Simulation summary

- [Ag(H₂O)₄]⁺(aq) + C₂H₂N₃⁻(aq) ⇌ [Ag(C₂H₂N₃)(H₂O)](aq) + 3 H₂O, ligand, in any protonation state: 1,2,4-triazole: ωB97M-V/SMD//B3LYP-D4 with 12 explicit outer waters (remark: this method missed its lab check; the method's mean absolute error on like measurements is 1.8 log units) log K for binding at 25 °C 4.1, standard-state reaction Gibbs free energy (25 °C) -23.3 kJ mol⁻¹
- gas-phase reaction cyclo[C(CH3)CH2CH2CH2CH2CH] → cyclo[C(CH3)CCHCH2CH2CH2] + H2: RPBE//PBE0-D3(BJ) (remark: not checked against measurements) ΔH_298K of reaction 254.3 kJ mol⁻¹
- gaseous AsFBr, name: bromofluoroarsenic: ωB97X-D3(BJ) d(As–F) 1.740 Å, d(As–Br) 2.295 Å, Br–As–F valence angle 98 degrees
- an adlayer of atomic P on Rh(111), 1.01 nm² cell: r2SCAN+rVV10//rev-vdW-DF2 (remark: the slab's lower magnetic state isn't used) mean formation energy per adsorbate at 13.9 per nm², against PH₃(g) and H₂(g) -1.29 eV, mean formation energy per adsorbate at 15.9 per nm², against PH₃(g) and H₂(g) -1.11 eV
- TaOI + I⁺ + 2e⁻ channel in the electron ionization of gas-phase TaOI₂: CCSD(T)//ωB97X-D3(BJ) (remark: not checked against measurements; includes a large, rough spin-orbit shift; a ground state's spin is unsure) E_th (thermochemical, 0 K) 14.05 eV
- gaseous Mo(EtCp)(CO), name: carbonyl(ethylcyclopentadienyl)molybdenum: r2SCAN-D4//ωB97X-D3(BJ) electronic energy of the sextet relative to the doublet 0.06 eV, relative electronic energy of the quartet state (doublet = 0) 0.30 eV
- free-standing (100) slab of polar orthorhombic (Pca21) HfO₂ with 6 cation layers, polar axis along c, 2 H₂O adsorbed on each surface per 25 Å² cell: r2SCAN+rVV10 (remark: not checked against measurements) out-of-plane distance between metal-ion layers 1 and 2, numbered from each free surface and averaged over the two 2.634 Å, out-of-plane distance between metal-ion layers 2 and 3, numbered from each free surface and averaged over the two 2.616 Å, out-of-plane distance between metal-ion layers 3 and 4, numbered from each free surface and averaged over the two 2.615 Å
- gas-phase dissociative ionization e⁻ + AcOEt → CH3CH2OCO + CH3⁺ + 2 e⁻, parent molecule: ethyl acetate: r2SCAN-D4//ωB97X-D3(BJ) E_th (thermochemical, 0 K) 13.84 eV
- clean GaAs(110), Br atom (bonded to Ga of the surface) of reacted HBr (split into Br (on Ga) and H (on As)), adsorbate coverage of 0.74 per nm²: HSE06 ΔSCF on r2SCAN+rVV10 geometries (remark: not checked against measurements; other products may be lower) Br 3d5/2 binding energy minus that of Br bonded to H in gaseous HBr -4.38 eV
- pristine Ru(0001), reaction MoO2Cl2 → MoO2Cl2* (between the inhibitors) at a full inhibitor layer of trimethoxy(propyl)silane (bound by Si(nPr)(OMe)3 → SiC6H15O3* + ½ H2; 1.9 per nm²), 1.57 nm² surface unit cell: r2SCAN+rVV10 (remark: not checked against measurements; the inhibitors move aside, over an unknown barrier; the top may be a constrained point on the way into the layer) transition-state energy referenced to the reactants at infinite separation -0.60 eV
- oxygen vacancy in amorphous InGaZnO₄ (cooling rate 3 K/ps), average over samples: HSE06 (relaxed in HSE06) + transition-state theory with r2SCAN prefactors (remark: a learned potential made the glass; not checked against measurements) log10 of the effective defect diffusivity in cm²/s at 100 °C, Fermi level at the conduction band minimum, including trapping at charge 0 -22.7, log10 of the effective defect diffusivity in cm²/s at 200 °C, Fermi level at the conduction band minimum, including trapping at charge 0 -18.0, log10 of the effective defect diffusivity in cm²/s at 300 °C, Fermi level at the conduction band minimum, including trapping at charge 0 -15.0, log10 of the effective defect diffusivity in cm²/s at 400 °C, Fermi level at the conduction band minimum, including trapping at charge 0 -12.9
- gaseous Cu(allyl)2: PBE0-D3(BJ) total dipole moment 0.44 D, orbital energy of the HOMO -4.68 eV, calculated E_gap (HOMO-LUMO) 2.59 eV, zero-point energy (ZPE) 361.5 kJ mol⁻¹, S⦵(298 K) 406 J/(mol K), harmonic ν̃ of the most intense IR band 1537 cm⁻¹